Simulation summary

With r2SCAN, we obtain for yttrium gold silicide (YAuSi2) (P21/m) an electronic density of states at the Fermi level N(EF) of 0.16 per eV per atom.
Calculations on sodium cerium neptunium selenide (Na3CeNp2Se6) (C2/m) with r²SCAN+rVV10 yield an energy above the convex hull of 0.0 meV per atom, a cohesive energy (E_coh) of 4.62 eV per atom, a density of 5.95 g/cc and a formation energy with SOC of -1.772 eV per atom.
With r2SCAN, we obtain for Y6CTe3S2 (C2/m) a free-carrier plasma frequency of 3.22 eV, a vF,rms of 4.90 ×10⁵ m/s, a resistivity–mean free path product (ρλ) of 24.0 ×10⁻¹⁶ Ω m², a lowest plasma frequency ωp of 2.09 eV, a highest plasma frequency ωp in any direction of 3.66 eV and a resistivity scaling figure of merit ρλ for the best axis of 18.9 ×10⁻¹⁶ Ω m².
With r²SCAN+U, we obtain for barium vanadium oxide (Ba2V2O5) (P4/mmm) a CIELAB lightness L* of 47, an a* value of -4, a CIELAB b* of -9 and a metric chroma C*ab of 10.
Calculations on hafnium vanadium indium carbide (HfVInC) (P63mc) with r2SCAN yield an unscreened intraband plasma energy of 2.72 eV, a lowest of the three principal unscreened plasma energies of 1.22 eV, a lowest plasmon energy of 16.49 eV, an absorptance averaged over the solar spectrum in the opaque limit of 47 %, a visible transmittance T_vis at a film thickness of 10 nm of 22 % and a hyperbolic window width of 0.10 eV.
With r²SCAN+rVV10 shifted to the HSE06 gap, we obtain for HgSH (P21/c) a long-wavelength index of refraction of 2.52, an ion-clamped dielectric constant of 6.36, a refractive index at 589 nm of 2.76, a double refraction at long wavelengths of 0.629, a birefringence value (Δn) at λ = 589 nm of 0.868 and an optical absorption edge at 1 μm⁻¹ (direct transitions only) of 2.73 eV.
With HSE06, we obtain for lanthanum iridium tin hydride (LaIrSnH2) (P63/mmc) a calculated band gap of 0.00 eV.
Calculations on Y10Ge3Sb3 (P-62m) with r2SCAN yield an electronic density of states at the Fermi level N(EF) of 0.62 per eV per atom.
With r²SCAN+rVV10, we obtain for Rb5I4Br (Immm) a splitting of the top two valence bands of 0.00 eV.
Calculations on RbCrP2Se5S2 (C2) with r²SCAN+rVV10 shifted to the HSE06 gap yield a calculated onset–gap separation (E_onset − E_gap) of 0.00 eV, an optical absorption edge at 10 μm⁻¹ (direct transitions only) of 2.94 eV, an α_direct at λ = 589 nm of 0.00 per μm and an ideal solar cell efficiency η (thickness L = 0.5 μm, direct absorption) of 8.7 %.
With r2SCAN, we obtain for strontium copper oxide (Sr2Cu2O5) (Ima2) a relative change in magnetic moment per unit volumetric strain, (dM/M)/(dV/V) of 4.72 and an incompressibility K of 106 GPa.
With r²SCAN+rVV10 shifted to the HSE06 gap, we obtain for Ni(O2)2F2 (Pca21) a long-wavelength index of refraction of 1.73, an ion-clamped dielectric constant of 3.00, a refractive index at 589 nm of 1.83, a double refraction at long wavelengths of 0.206, a birefringence value (Δn) at λ = 589 nm of 0.272 and an Abbe number of 7.8.